Relaxed structures from a DFT study of the As vacancy at the Ga core of the perfect 60° dislocation in GaAs (F-43m)

They can include metastable forms and reference structures, such as a clean host or a free molecule. Learned potentials proposed many of the starting structures, and made any amorphous part.

The defect in the dipole's cell (As287Ga288, charge -3), relaxed in r2SCAN:
575
Lattice="18.9511 -19.7375 -0.8986 22.6495 19.7375 0.508 0 0 16.0337" pbc="T T T"
As 24.867 -0.386 -0.205
Ga 27.103 0.543 -0.201
As 23.041 -3.683 0.012
Ga 18.338 -2.879 0
Ga 25.351 -2.826 0.018
Ga 23.193 -6.149 0.138
As 16.1 -3.757 0.084
As 20.631 -16.864 0.198
Ga 23.013 -16.028 0.198
As 23.187 -13.559 0.226
Ga 25.553 -12.761 0.249
As 25.609 -10.269 0.225
Ga 20.929 -9.445 0.214
As 20.883 -6.981 0.158
As 27.963 -6.902 0.204
Ga 16.26 -6.2 0.218
As 30.344 -3.408 0.179
Ga 16.082 -16.041 0.257
As 16.265 -13.584 0.311
Ga 18.571 -12.743 0.252
As 18.623 -10.283 0.256
Ga 27.955 -9.423 0.273
Ga 30.302 -5.959 0.281
Ga 14.044 -9.502 0.373
As 14.004 -7.074 0.38
Ga 11.642 -3.02 0.411
As 11.134 -0.646 0.384
As 11.758 -10.328 0.493
Ga 32.863 -2.711 0.487
Ga 9.473 -6.375 0.615
As 7.162 -7.057 0.723
As 9.469 -3.992 0.741
As 40.415 -0.437 0.653
As 33.416 -0.281 0.728
Ga 35.837 0.445 0.683
Ga 31.662 3.86 0.734
As 36.414 2.871 0.827
Ga 5.165 -2.861 0.874
Ga 34.393 6.99 0.931
Ga 1.184 0.437 1.04
As 32.082 6.269 1.011
As 5.702 -0.445 1.065
Ga 8.127 0.332 1.067
As 8.819 2.741 1.133
Ga 29.816 10.271 1.16
Ga 11.362 3.453 1.286
As 11.319 6.006 1.258
Ga 13.655 6.931 1.347
Ga 27.617 7.013 1.254
As 27.542 9.448 1.272
As 13.661 9.453 1.285
Ga 25.336 13.576 1.345
As 18.417 6.15 1.43
As 25.344 6.175 1.383
Ga 20.725 6.978 1.427
As 20.677 9.44 1.391
Ga 16.005 10.279 1.362
Ga 22.983 10.275 1.367
As 23.031 12.732 1.385
As 16.066 12.766 1.359
Ga 18.424 13.562 1.401
As 25.502 16.03 1.418
As 16.27 2.836 1.489
As 23.275 2.866 1.54
Ga 18.577 3.684 1.522
Ga 25.538 3.725 1.48
As 18.619 16.024 1.453
Ga 20.988 16.863 1.464
As 14.448 -0.542 1.557
Ga 16.68 0.387 1.683
As 21.373 -0.434 1.763
As 28.39 -0.175 1.813
Ga 23.634 0.423 1.754
As 19.525 -3.712 2.024
Ga 21.803 -2.875 1.986
As 26.652 -3.578 2.062
Ga 14.93 -2.931 2.071
Ga 29.004 -2.625 2.114
As 17.174 -16.886 2.239
Ga 19.515 -16.026 2.208
As 19.704 -13.565 2.248
Ga 22.037 -12.729 2.23
As 22.098 -10.259 2.219
Ga 24.432 -9.431 2.218
As 17.42 -7.012 2.221
As 24.409 -6.948 2.156
Ga 19.7 -6.167 2.153
Ga 26.741 -6.075 2.182
Ga 30.033 1.626 2.239
Ga 15.165 -12.726 2.324
As 29.122 -10.309 2.295
Ga 17.477 -9.458 2.263
As 31.478 -6.871 2.312
As 15.191 -10.293 2.361
Ga 12.861 -6.278 2.402
As 12.748 -3.863 2.391
Ga 10.621 -9.552 2.524
Ga 33.854 -6.102 2.455
As 34.008 -3.621 2.495
As 10.606 -7.147 2.587
Ga 36.438 -2.857 2.561
As 36.942 -0.426 2.657
Ga 39.323 0.415 2.661
Ga 32.348 0.845 2.678
Ga 6.075 -6.214 2.751
Ga 8.459 -3.097 2.788
As 32.948 3.201 2.789
Ga 35.293 3.829 2.778
As 6.157 -3.782 2.852
As 35.519 6.233 2.921
As 2.264 -0.421 3.035
Ga 30.976 7.048 3.048
As 9.044 -0.73 3.094
Ga 4.64 0.434 3.068
As 5.197 2.861 3.096
Ga 7.647 3.619 3.134
As 30.952 9.464 3.13
Ga 28.835 3.6 3.173
As 7.761 6.113 3.158
As 28.758 6.088 3.188
Ga 10.142 6.899 3.241
As 12.682 2.707 3.326
Ga 12.491 10.337 3.268
Ga 26.412 10.279 3.283
As 26.432 12.721 3.329
Ga 13.15 0.238 3.443
As 14.886 6.124 3.374
As 21.898 6.155 3.437
Ga 17.215 6.966 3.42
Ga 24.181 6.994 3.381
As 17.186 9.444 3.374
As 24.124 9.446 3.361
Ga 19.515 10.263 3.394
As 19.574 12.728 3.402
Ga 21.902 13.561 3.398
Ga 24.429 16.883 3.437
As 19.795 2.859 3.548
As 26.567 2.906 3.541
Ga 15 3.638 3.451
Ga 22.078 3.699 3.526
As 22.095 16.019 3.456
As 17.905 -0.443 3.732
Ga 20.168 0.411 3.73
Ga 27.016 0.49 3.728
As 24.803 -0.444 3.804
As 23.016 -3.712 4.018
Ga 18.338 -2.878 4.007
Ga 25.323 -2.867 4.023
Ga 23.181 -6.17 4.144
As 16.1 -3.753 4.093
As 20.631 -16.866 4.199
Ga 16.038 -16.04 4.224
Ga 23.013 -16.027 4.202
As 23.186 -13.559 4.232
As 25.608 -10.269 4.232
Ga 20.922 -9.455 4.22
As 20.873 -6.994 4.164
As 27.962 -6.901 4.209
Ga 16.264 -6.194 4.225
As 30.34 -3.403 4.186
As 16.256 -13.586 4.311
Ga 25.552 -12.761 4.255
Ga 18.564 -12.748 4.257
As 18.616 -10.29 4.261
Ga 27.955 -9.422 4.277
Ga 30.301 -5.956 4.282
Ga 14.059 -9.485 4.383
As 14.008 -7.062 4.389
Ga 11.642 -3.026 4.417
As 11.135 -0.652 4.392
As 11.776 -10.294 4.51
Ga 32.855 -2.686 4.48
Ga 9.471 -6.384 4.62
As 33.4 -0.24 4.634
Ga 35.828 0.46 4.642
As 7.161 -7.073 4.724
As 9.469 -3.999 4.747
As 40.414 -0.438 4.652
As 36.348 2.891 4.758
Ga 5.165 -2.861 4.881
Ga 1.183 0.435 5.043
Ga 32.075 3.957 4.97
Ga 34.42 7.036 4.956
As 5.702 -0.445 5.073
Ga 8.126 0.332 5.074
As 8.819 2.742 5.142
As 32.111 6.351 5.057
Ga 27.605 6.971 5.202
As 27.54 9.418 5.249
Ga 29.813 10.251 5.156
As 29.848 3.126 5.324
Ga 11.365 3.453 5.295
As 11.321 6.006 5.266
As 13.662 9.453 5.292
Ga 25.336 13.577 5.348
As 18.417 6.15 5.439
As 25.321 6.177 5.389
Ga 13.657 6.931 5.355
Ga 20.725 6.977 5.436
As 20.678 9.439 5.399
Ga 16.007 10.279 5.369
Ga 22.983 10.273 5.371
As 23.031 12.731 5.392
As 16.066 12.767 5.362
Ga 18.424 13.562 5.407
As 25.502 16.03 5.424
As 16.27 2.836 5.497
Ga 18.576 3.684 5.53
Ga 25.432 3.738 5.51
As 18.618 16.025 5.456
Ga 20.988 16.862 5.47
As 14.449 -0.539 5.566
As 23.201 2.853 5.572
Ga 16.681 0.388 5.691
As 21.361 -0.444 5.776
As 28.259 -0.349 5.803
Ga 23.618 0.414 5.769
As 19.519 -3.718 6.032
Ga 21.797 -2.883 5.995
As 26.605 -3.653 6.068
Ga 14.932 -2.926 6.08
Ga 28.95 -2.743 6.133
Ga 30.255 0.899 6.137
As 17.152 -16.879 6.215
Ga 19.5 -16.029 6.199
Ga 22.031 -12.738 6.236
As 22.089 -10.271 6.226
Ga 24.421 -9.452 6.227
As 17.418 -7.015 6.229
As 24.389 -6.977 6.164
Ga 19.697 -6.172 6.161
Ga 26.717 -6.127 6.193
As 19.698 -13.57 6.252
Ga 15.168 -12.735 6.335
As 29.121 -10.309 6.301
Ga 17.478 -9.462 6.273
As 31.477 -6.87 6.316
As 15.194 -10.299 6.37
Ga 12.868 -6.266 6.413
As 12.75 -3.853 6.402
Ga 10.635 -9.525 6.54
Ga 33.852 -6.096 6.454
As 34.01 -3.61 6.484
As 10.612 -7.126 6.6
Ga 36.44 -2.848 6.56
As 36.937 -0.413 6.631
Ga 39.319 0.421 6.653
Ga 6.077 -6.22 6.753
Ga 8.46 -3.099 6.794
Ga 32.565 0.705 6.771
Ga 35.435 3.78 6.838
As 6.159 -3.785 6.857
As 33.152 3.073 6.933
As 35.529 6.205 6.932
As 2.263 -0.421 7.041
As 9.044 -0.73 7.1
Ga 4.638 0.435 7.074
As 5.194 2.862 7.102
Ga 7.646 3.62 7.141
Ga 30.992 7.109 7.091
As 30.963 9.513 7.148
As 7.759 6.113 7.165
Ga 10.141 6.899 7.248
As 12.688 2.711 7.337
Ga 28.737 3.919 7.315
As 28.71 6.32 7.26
Ga 12.49 10.338 7.274
Ga 26.412 10.269 7.271
As 26.434 12.714 7.327
As 14.889 6.125 7.385
As 21.895 6.156 7.45
Ga 17.219 6.966 7.431
Ga 24.177 7.002 7.397
As 17.188 9.444 7.383
As 24.121 9.45 7.371
Ga 19.518 10.262 7.405
As 19.575 12.728 7.409
Ga 21.904 13.56 7.406
Ga 24.429 16.881 7.444
Ga 13.153 0.243 7.453
As 26.583 2.91 7.517
Ga 15.009 3.64 7.465
As 22.095 16.019 7.463
As 19.772 2.855 7.571
Ga 22.043 3.699 7.559
As 17.9 -0.446 7.743
Ga 20.162 0.407 7.743
As 24.819 -0.434 7.812
Ga 27.047 0.49 7.769
As 23.015 -3.71 8.028
Ga 18.337 -2.88 8.017
Ga 25.323 -2.87 8.031
As 16.1 -3.753 8.102
As 20.618 -16.864 8.199
Ga 23.003 -16.03 8.207
As 23.182 -13.563 8.24
As 25.604 -10.277 8.241
Ga 20.925 -9.454 8.23
As 20.873 -6.993 8.173
As 27.958 -6.918 8.22
Ga 16.266 -6.194 8.234
Ga 23.181 -6.171 8.154
As 30.34 -3.43 8.195
Ga 16.115 -16.037 8.255
As 16.272 -13.582 8.324
Ga 25.549 -12.767 8.264
Ga 18.573 -12.743 8.267
As 18.621 -10.287 8.271
Ga 27.952 -9.434 8.288
Ga 30.3 -5.976 8.296
Ga 14.065 -9.484 8.391
As 14.011 -7.06 8.398
Ga 11.645 -3.017 8.428
As 11.135 -0.644 8.401
As 11.784 -10.294 8.518
Ga 32.876 -2.738 8.501
Ga 9.474 -6.37 8.632
As 7.163 -7.052 8.738
As 40.41 -0.431 8.651
As 33.533 -0.326 8.721
Ga 35.923 0.44 8.676
As 9.471 -3.987 8.758
As 36.464 2.865 8.814
Ga 5.165 -2.86 8.885
Ga 1.179 0.436 9.047
Ga 32.134 3.957 8.981
Ga 34.44 7.034 8.962
As 5.699 -0.443 9.079
Ga 8.124 0.333 9.081
As 8.817 2.742 9.149
As 32.13 6.35 9.067
Ga 29.818 10.277 9.178
As 29.903 3.12 9.258
Ga 11.363 3.455 9.302
As 11.319 6.007 9.274
Ga 27.561 7.09 9.277
As 13.661 9.454 9.299
As 27.523 9.504 9.286
As 25.321 6.183 9.404
Ga 13.656 6.933 9.363
As 20.681 9.44 9.412
Ga 16.006 10.282 9.373
Ga 22.987 10.274 9.387
As 23.032 12.732 9.403
As 16.064 12.771 9.364
Ga 18.423 13.566 9.412
Ga 25.339 13.569 9.354
As 25.503 16.026 9.43
As 16.279 2.84 9.518
Ga 25.454 3.736 9.518
As 18.422 6.152 9.454
Ga 20.731 6.977 9.453
As 18.618 16.031 9.458
Ga 20.988 16.867 9.474
As 14.452 -0.535 9.576
As 23.22 2.857 9.581
Ga 18.589 3.687 9.563
Ga 16.684 0.391 9.704
As 21.367 -0.441 9.785
As 28.274 -0.354 9.823
Ga 23.626 0.415 9.779
As 19.521 -3.715 10.042
Ga 21.799 -2.881 10.005
As 26.608 -3.653 10.075
Ga 14.935 -2.923 10.09
Ga 28.957 -2.76 10.139
Ga 30.283 0.882 10.084
Ga 19.522 -16.029 10.223
Ga 22.034 -12.737 10.247
As 22.09 -10.27 10.237
Ga 24.422 -9.452 10.236
As 17.421 -7.013 10.238
As 24.389 -6.977 10.174
Ga 19.699 -6.17 10.171
Ga 26.717 -6.13 10.2
As 17.189 -16.884 10.253
As 19.704 -13.568 10.265
Ga 15.177 -12.733 10.346
As 29.12 -10.314 10.311
Ga 17.482 -9.46 10.282
As 31.478 -6.882 10.329
As 15.199 -10.297 10.379
Ga 12.872 -6.263 10.422
As 12.753 -3.85 10.411
Ga 10.641 -9.522 10.546
Ga 33.857 -6.118 10.47
As 34.024 -3.642 10.508
As 10.616 -7.123 10.607
Ga 36.452 -2.863 10.577
As 36.986 -0.434 10.67
Ga 39.351 0.417 10.676
Ga 6.074 -6.202 10.765
Ga 8.459 -3.091 10.805
Ga 32.59 0.708 10.76
Ga 35.474 3.78 10.845
As 6.156 -3.772 10.866
As 33.195 3.067 10.932
As 35.54 6.206 10.942
As 2.255 -0.42 11.049
As 9.044 -0.725 11.11
Ga 4.634 0.433 11.083
As 5.187 2.86 11.109
Ga 7.641 3.617 11.149
Ga 31.008 7.106 11.106
As 7.757 6.11 11.175
As 30.97 9.512 11.156
As 12.682 2.711 11.344
Ga 28.776 3.925 11.264
As 28.722 6.329 11.256
Ga 10.139 6.895 11.258
Ga 12.49 10.33 11.285
Ga 26.405 10.297 11.319
As 14.887 6.127 11.393
Ga 17.216 6.971 11.439
Ga 24.188 6.994 11.421
As 17.185 9.449 11.39
As 24.126 9.448 11.388
Ga 19.515 10.268 11.412
As 19.573 12.735 11.417
As 26.43 12.735 11.352
Ga 21.903 13.567 11.415
Ga 13.151 0.244 11.461
As 26.627 2.914 11.522
Ga 15 3.642 11.472
As 21.907 6.155 11.469
As 22.093 16.026 11.471
Ga 24.429 16.881 11.451
As 19.826 2.866 11.597
Ga 22.121 3.701 11.605
As 17.912 -0.437 11.753
As 24.827 -0.428 11.819
Ga 20.177 0.415 11.757
Ga 27.058 0.49 11.787
As 23.02 -3.704 12.037
Ga 18.343 -2.873 12.027
Ga 25.329 -2.864 12.04
As 16.105 -3.748 12.111
As 20.63 -16.865 12.222
Ga 23.011 -16.03 12.222
Ga 20.925 -9.451 12.24
As 20.875 -6.99 12.183
As 27.959 -6.915 12.23
Ga 16.269 -6.19 12.243
Ga 23.183 -6.167 12.163
As 30.347 -3.432 12.201
Ga 16.11 -16.039 12.275
As 16.272 -13.583 12.336
As 23.185 -13.562 12.251
Ga 25.55 -12.766 12.274
Ga 18.574 -12.743 12.278
As 18.621 -10.286 12.282
As 25.606 -10.275 12.25
Ga 27.953 -9.432 12.297
Ga 30.303 -5.977 12.305
Ga 14.067 -9.483 12.399
As 14.014 -7.058 12.407
Ga 11.644 -3.016 12.436
As 11.135 -0.643 12.41
As 11.787 -10.294 12.524
Ga 32.882 -2.742 12.507
Ga 9.476 -6.368 12.639
As 7.162 -7.043 12.742
As 40.414 -0.434 12.682
As 33.535 -0.333 12.717
Ga 35.923 0.438 12.685
As 9.471 -3.986 12.765
As 36.455 2.865 12.84
Ga 5.164 -2.858 12.899
Ga 32.165 3.928 12.966
Ga 34.43 7.033 12.966
As 5.697 -0.442 13.089
Ga 8.123 0.333 13.091
Ga 1.183 0.435 13.066
As 32.129 6.335 13.082
As 8.814 2.742 13.158
As 29.922 3.141 13.225
Ga 29.817 10.289 13.177
Ga 11.36 3.454 13.311
As 11.318 6.006 13.284
Ga 27.6 7.047 13.305
As 13.661 9.453 13.311
As 27.541 9.475 13.305
As 25.352 6.177 13.425
Ga 13.655 6.932 13.373
As 20.677 9.444 13.418
Ga 16.006 10.279 13.387
Ga 22.983 10.278 13.395
As 23.03 12.736 13.411
As 16.066 12.766 13.383
Ga 18.425 13.563 13.427
Ga 25.335 13.581 13.374
As 25.5 16.034 13.444
As 16.273 2.84 13.517
As 18.419 6.153 13.458
Ga 20.728 6.981 13.461
As 18.621 16.027 13.48
Ga 20.99 16.866 13.49
As 14.451 -0.535 13.583
As 23.358 2.885 13.632
Ga 18.579 3.687 13.556
Ga 25.652 3.743 13.617
Ga 16.683 0.392 13.71
As 21.389 -0.423 13.796
As 28.267 -0.346 13.837
Ga 23.653 0.434 13.796
Ga 21.811 -2.866 14.016
Ga 30.282 0.897 13.997
As 19.531 -3.706 14.052
As 26.614 -3.643 14.085
Ga 14.935 -2.922 14.098
Ga 28.961 -2.745 14.139
Ga 19.516 -16.029 14.237
As 22.092 -10.267 14.246
Ga 24.424 -9.447 14.245
As 17.423 -7.011 14.247
As 24.392 -6.971 14.183
Ga 19.703 -6.163 14.181
Ga 26.72 -6.12 14.209
As 17.177 -16.883 14.274
As 19.704 -13.568 14.275
Ga 22.035 -12.735 14.257
As 29.121 -10.309 14.322
Ga 17.479 -9.459 14.293
As 31.479 -6.873 14.341
Ga 15.17 -12.735 14.354
As 15.195 -10.299 14.389
Ga 12.874 -6.26 14.429
As 12.753 -3.848 14.419
Ga 10.647 -9.513 14.55
Ga 33.856 -6.107 14.484
As 34.018 -3.627 14.528
As 10.62 -7.116 14.615
Ga 36.444 -2.855 14.591
As 36.944 -0.421 14.707
Ga 39.325 0.419 14.698
Ga 32.564 0.705 14.736
Ga 6.075 -6.212 14.777
Ga 8.459 -3.096 14.814
As 6.157 -3.779 14.877
Ga 35.437 3.779 14.867
As 35.531 6.201 14.945
As 33.156 3.057 14.958
As 9.043 -0.728 15.118
As 2.263 -0.419 15.064
Ga 4.639 0.434 15.095
As 5.195 2.861 15.122
Ga 30.995 7.162 15.105
Ga 7.645 3.619 15.161
As 7.759 6.113 15.184
As 30.974 9.552 15.156
As 28.772 6.251 15.273
Ga 10.141 6.899 15.267
Ga 12.49 10.336 15.296
Ga 26.412 10.282 15.324
As 12.681 2.709 15.351
As 14.885 6.125 15.4
Ga 17.214 6.968 15.446
Ga 24.188 6.998 15.424
As 17.185 9.445 15.401
As 24.124 9.449 15.391
Ga 19.514 10.265 15.421
As 19.574 12.73 15.428
As 26.432 12.724 15.36
Ga 21.902 13.564 15.425
Ga 13.15 0.241 15.469
Ga 14.999 3.64 15.478
Ga 29.328 3.854 15.548
As 21.904 6.155 15.467
As 22.095 16.022 15.483
Ga 24.428 16.884 15.465
As 19.801 2.86 15.579
As 26.962 2.99 15.64
Ga 22.085 3.697 15.568
As 17.906 -0.443 15.758
Ga 20.169 0.412 15.757
